DFT results

Calculations on the gas-phase dissociation Si(NEt2)(OMe)2 → Si(NEt2)(OMe) + OCH3 with r2SCAN-D4//ωB97X-D3(BJ) (remark: not checked against measurements) yield a bond dissociation energy at 0 K of 2.81 eV.

Calculations on an O atom (bonded to 3 In and 1 Zn at 2.02 to 2.23 Å) in a-InZnO (In:Zn = 5:1) (sample 1, generated by quenching, no defect introduced) with HSE06 on r2SCAN geometries (remark: such values missed their lab check; a learned potential made the glass) yield a quadrupole coupling C_Q of ¹⁷O of -1.48 MHz.